Simulation summary

[ωB97M-V/C-PCM//B3LYP-D4] the aqueous cleavage of the Si-N bond of SiF3-NHSi(NH2)3 (a cluster model of silicon nitride) by F⁻, 3 further explicit waters, etchant at 1 mol/L, associative path (remark: this method missed its lab check): relative Gibbs energy of intermediate 3 (adduct, 25 °C, separated reactants = 0) = 0.0 kJ mol⁻¹, free energy of the H-transfer transition state TS4 relative to the isolated reactants at 25 °C = 17.7 kJ mol⁻¹, Gibbs free energy change from the separated reactants to the fourth intermediate (an adduct) at 25 °C = -49.6 kJ mol⁻¹, free-energy difference at 25 °C (fifth transition state, with Si–N cleavage, minus separated reactants) = -23.1 kJ mol⁻¹, product-complex free energy at 25 °C, referenced to the free reactants = -51.1 kJ mol⁻¹
[ωB97M-V/C-PCM//B3LYP-D4] the aqueous cleavage of the In-O bond of In(OH)2(H2O)-OSi(OH)3 (a cluster model of a silicate of In) by H2O2 (keeping its O-O bond), 3 further explicit waters, etchant at 1 mol/L, a path on which the metal first binds the new group (remark: this method missed its lab check; includes the metal's uptake of water; the metal may hold too few waters; forms with a further bridge, which can be much lower, were left out): Gibbs free energy of the third intermediate (bond intact, new non-water ligand on the metal) relative to the separated reactants at 25 °C = -19.7 kJ mol⁻¹, product-complex free energy at 25 °C, referenced to the free reactants = -22.7 kJ mol⁻¹
[PBE0-D3(BJ)/SMD//B3LYP-D4] H₃O⁺-assisted Si–O scission of Si(NH₂)(OH)₂-OSiH₃ (SiON cluster model) by H₃PO₄ in water, 3 further explicit waters, etchant at 1 mol/L, its parts already together, associative path (remark: this method missed its lab check): relative Gibbs energy of intermediate 3 (adduct, 25 °C, separated reactants = 0) = -3.2 kJ mol⁻¹, Gibbs free energy of TS4 (Si–O cleavage and H transfer) relative to the separated reactants at 25 °C = 24.0 kJ mol⁻¹, Gibbs free energy change from the separated reactants to the fourth intermediate (an adduct) at 25 °C = -34.0 kJ mol⁻¹, Gibbs free energy of TS5 (H transfer) relative to the separated reactants at 25 °C = -3.3 kJ mol⁻¹, Gibbs free energy at 25 °C of adduct intermediate Int5 referenced to the infinitely separated reactants = 4.6 kJ mol⁻¹, Gibbs free energy of TS6 (Si-O bond cleavage) relative to the separated reactants at 25 °C = 9.3 kJ mol⁻¹
[r2SCAN-D4/SMD//B3LYP-D4] the aqueous cleavage of the Si-N bond of Si(NH2)F2-NHSiH3 (a cluster model of silicon nitride) by HO2⁻ (keeping its O-O bond), 3 further explicit waters, etchant at 1 mol/L, associative path (remark: this method missed its lab check): relative Gibbs energy of intermediate 3 (adduct, 25 °C, separated reactants = 0) = -48.3 kJ mol⁻¹, free energy of the H-transfer transition state TS4 relative to the isolated reactants at 25 °C = -37.5 kJ mol⁻¹, Gibbs free energy change from the separated reactants to the fourth intermediate (an adduct) at 25 °C = -45.2 kJ mol⁻¹, free-energy difference at 25 °C (fifth transition state, with Si–N cleavage, minus separated reactants) = -18.8 kJ mol⁻¹, product-complex free energy at 25 °C, referenced to the free reactants = -53.9 kJ mol⁻¹
[PBE0-D3(BJ)/SMD//B3LYP-D4] Si–N bond cleavage in the silicon oxynitride cluster model Si(OSiH₃)(NH₂)₂-NHSiH₃ by H₂F₃⁻ in aqueous solution, 3 further explicit waters, etchant at 1 mol/L, associative path (remark: this method missed its lab check): relative Gibbs energy of intermediate 3 (adduct, 25 °C, separated reactants = 0) = -71.3 kJ mol⁻¹, Gibbs free energy change from the separated reactants to the fourth intermediate (an adduct) at 25 °C = -31.6 kJ mol⁻¹, Gibbs free energy of TS5 (H transfer) relative to the separated reactants at 25 °C = -29.4 kJ mol⁻¹, Gibbs free energy at 25 °C of adduct intermediate Int5 referenced to the infinitely separated reactants = -27.7 kJ mol⁻¹, Gibbs free energy of TS6 (Si-N bond cleavage) relative to the separated reactants at 25 °C = -14.6 kJ mol⁻¹, product-complex free energy at 25 °C, referenced to the free reactants = -87.2 kJ mol⁻¹
[LC-ωPBE-D3(BJ)/SMD//B3LYP-D4] the aqueous oxidation of the Ge-Si bond of Ge(OH)3-SiH3 (a cluster model of SiGe) by H2O2 with F⁻, 3 further explicit waters, etchant at 1 mol/L, its parts already together, multistep oxidation (remark: this method missed its lab check): ΔG(INT3) vs. separated reactants, bond cleaved with no group replacing it, T = 25 °C = -10.4 kJ mol⁻¹, G_rel of the 4th TS (Si–F bond-breaking step, 25 °C, separated reactants as reference) = 47.2 kJ mol⁻¹, Gibbs energy of the fourth intermediate relative to the separated reactants (with the bond broken and nothing in its place, 25 °C) = 15.4 kJ/mol, Gibbs energy of the fifth transition state relative to the separated reactants (Ge-O forms, O-O breaks and H transfer, 25 °C) = 91.1 kJ/mol, product-complex free energy at 25 °C, referenced to the free reactants = -443.1 kJ mol⁻¹
[ωB97M-V/SMD//B3LYP-D4] bond-breaking attack by aqueous HF₂⁻, with NH₄⁺ present, on the Si–O bond of the low-k SiOCH model cluster Si(CH₃)(OH)₂–OSi(OH)₃, 3 further explicit waters, etchant at 1 mol/L, its parts already together, associative path (remark: this method missed its lab check): relative Gibbs energy of intermediate 3 (adduct, 25 °C, separated reactants = 0) = 47.8 kJ mol⁻¹, product-complex free energy at 25 °C, referenced to the free reactants = 9.7 kJ mol⁻¹
[ωB97M-V/C-PCM//B3LYP-D4] H₃PO₄-assisted aqueous Si–N bond hydrolysis at SiF₂-NH in the cyclic silicon nitride cluster model SiF₂NH(SiH₂NH), 3 further explicit waters, etchant at 1 mol/L, associative path (remark: this method missed its lab check): relative Gibbs energy of intermediate 3 (adduct, 25 °C, separated reactants = 0) = -38.8 kJ mol⁻¹, Gibbs free energy change from the separated reactants to the fourth intermediate (an adduct) at 25 °C = -30.5 kJ mol⁻¹, Gibbs free energy at 25 °C of adduct intermediate Int5 referenced to the infinitely separated reactants = -32.7 kJ mol⁻¹, free-energy difference at 25 °C (fifth transition state, with Si–O cleavage, minus separated reactants) = -24.0 kJ mol⁻¹, relative free energy ΔG of the adduct intermediate Int6 at 25 °C with the separated reactants taken as zero = -53.4 kJ mol⁻¹, Gibbs free energy of TS6 (Si-N bond cleavage) relative to the separated reactants at 25 °C = -56.0 kJ mol⁻¹
[LC-ωPBE-D3(BJ)/SMD//B3LYP-D4] bond-breaking attack by aqueous F⁻ on the Si–O bond of the Hf-silicate model cluster SiF₃–OHf(OH)₃, 3 further explicit waters, etchant at 1 mol/L, associative path (remark: this method missed its lab check; includes the metal's uptake of water; the metal may hold too few waters; forms with a further bridge, which can be much lower, were left out): relative Gibbs energy of intermediate 3 (adduct, 25 °C, separated reactants = 0) = -57.9 kJ mol⁻¹, G_rel of the 4th TS (Si–O bond-breaking step, 25 °C, separated reactants as reference) = -16.4 kJ mol⁻¹, product-complex free energy at 25 °C, referenced to the free reactants = -37.7 kJ mol⁻¹
[DLPNO-CCSD(T)/CBS//B3LYP-D4 plus ωB97M-V/SMD solvation] Si-N bond-breaking reaction in wet etching of silicon nitride by aqueous F⁻ (cluster model Si(NH₂)₂(OH)-NH₂), 3 further explicit waters, etchant at 1 mol/L, associative path (remark: this method missed its lab check): relative Gibbs energy of intermediate 3 (adduct, 25 °C, separated reactants = 0) = 37.1 kJ mol⁻¹
[r2SCAN-D4/SMD//B3LYP-D4] wet-etch step in which HF in water breaks the Si-O bond of the SiO₂ cluster model Si(OH)₃-OSi(OH)₃, 1 further explicit water, etchant at 1 mol/L, associative path (remark: this method missed its lab check): relative Gibbs energy of intermediate 3 (adduct, 25 °C, separated reactants = 0) = 31.1 kJ mol⁻¹, product-complex free energy at 25 °C, referenced to the free reactants = 0.5 kJ mol⁻¹
[PBE0-D3(BJ)/SMD//B3LYP-D4] SiF₃–OSi(OH)₃ + H2O (aqueous Si–O cleavage, SiO₂ cluster model), 2 further explicit waters, in pure water, associative path (remark: this method missed its lab check): relative Gibbs energy of intermediate 3 (adduct, 25 °C, separated reactants = 0) = 25.2 kJ mol⁻¹, G_rel of the 4th TS (Si–O bond-breaking step, 25 °C, separated reactants as reference) = 34.6 kJ mol⁻¹, product-complex free energy at 25 °C, referenced to the free reactants = 15.0 kJ mol⁻¹